Al4 As7 Ga4 N1 [No. 160] by PET-OMat-S (machine-learned potential) => lowest optical phonon at the zone centre (negative if imaginary) 30.02 cm⁻¹
Ca3 Nb1 O9 Sn2 [No. 164] by r2SCAN-L => density of states within about 0.4 eV of the Fermi level 0.395 states/eV per atom
HfTa2W3C6 [P4/mmm], on the lattice of HfTa2Nb3C6 by HSE => density of states within about 0.4 eV of the Fermi level 0.328 states/eV per atom
Mo1 O4 S4 W3 [No. 6] by PET-OMAD-S+D3(BJ) (machine-learned potential) => shear modulus (Hill average) 41.87 GPa, Young's modulus (Hill average) 105.0 GPa, highest zone-centre vibration of the computed cell 621.4 cm⁻¹, energy of mixing from W3MoS8 and W3MoO8 in the Pmm2 structure 48.72 meV/atom, Poisson's ratio (Hill average) 0.254